Au2 Sc3 Sn3 (No. 189), with the lattice vectors of Sc₃Ir₂Sn₃ / HSE06 / calculated band-gap energy: 0.00 eV